Calculated properties

We ran PBEsol, at 300 K with vibrations on GaGe₃Si₆ (I4̄m2, no. 119) and found that its volume at 300 K with vibrations by PBEsol is 21.19 Å³ per atom. We ran r2SCAN+rVV10 on Cs₂InCl₄ (Cmmm, no. 65) and found that its volume is 36 Å³/atom.